Calculated properties

With MACE-MPA-0 (machine-learned potential), we obtain for LaZnSi in I4₁md, tetragonal a shear modulus (Hill average) of 49.78 GPa, a Young's modulus (Hill average) of 119.8 GPa, an elastic constant C11 of 120.5 GPa, an elastic constant C12 of 42.32 GPa, an elastic constant C13 of 33.07 GPa and an elastic constant C33 of 150.4 GPa.
Calculations on Sc₃AlSi₂ in Immm, orthorhombic with SevenNet-0 (machine-learned potential) yield a shear modulus (Hill average) of 34.81 GPa, a Young's modulus (Hill average) of 92.23 GPa, a Poisson's ratio (Hill average) of 0.325, a longitudinal speed of sound in a polycrystal of 6.489 km/s, a transverse speed of sound in a polycrystal of 3.304 km/s and an elastic Debye temperature of 413.6 K.
With PET-MAD-S 1.6+D3(BJ) (machine-learned potential), we obtain for PoTeSe₄ in P2/m, monoclinic a shear modulus (Hill average) of 15.18 GPa, a Young's modulus (Hill average) of 38.71 GPa, a highest zone-centre vibration of the computed cell of 223.7 cm⁻¹, an energy of mixing from TeSe2 and PoSe2 in the R-3m structure of 1.263 meV/atom and a Poisson's ratio (Hill average) of 0.275.
With PBEsol, we obtain for SnGe₃Si₆ in R3m, rhombohedral a shear modulus (Hill average) of 46.93 GPa, a Young's modulus (Hill average) of 117.0 GPa, an elastic constant C11 of 141.3 GPa, an elastic constant C12 of 48.84 GPa, an elastic constant C13 of 36.94 GPa and an elastic constant C33 of 163.4 GPa.
With PBEsol, we obtain for Ba₃SrZn₄O₈ in Pm, monoclinic a shear modulus (Hill average) of 47.46 GPa, a Young's modulus (Hill average) of 123.2 GPa, a highest zone-centre vibration of the computed cell of 653.8 cm⁻¹, an energy of mixing from SrZnO2 and BaZnO2 in the Pnma structure of 7.768 meV/atom, a Poisson's ratio (Hill average) of 0.298 and a longitudinal speed of sound in a polycrystal of 5.139 km/s.
With PBEsol, we obtain for Ba₂AlAsO₆ in Fm-3m, cubic a shear modulus (Hill average) of 105.7 GPa, a Young's modulus (Hill average) of 261.5 GPa, an elastic constant C11 of 242.4 GPa, an elastic constant C12 of 127.8 GPa and an elastic constant C44 of 159.0 GPa.
With Stillinger-Weber (force field), we obtain for Zn₅Se₂Te₃ in R3m, rhombohedral a shear modulus (Hill average) of 28.07 GPa, a Young's modulus (Hill average) of 74.26 GPa, an elastic constant C11 of 122.1 GPa, an elastic constant C12 of 57.45 GPa, an elastic constant C13 of 44.04 GPa and an elastic constant C33 of 99.35 GPa.
With PET-OMAD-S (machine-learned potential), we obtain for Cu2ZnSnSe2S2 in P-421m (2 + 2 superlattice) a shear modulus (Hill average) of 25.79 GPa, a Young's modulus (Hill average) of 68.82 GPa, a Poisson's ratio (Hill average) of 0.334, a longitudinal speed of sound in a polycrystal of 4.426 km/s, a transverse speed of sound in a polycrystal of 2.210 km/s and an elastic Debye temperature of 267.7 K.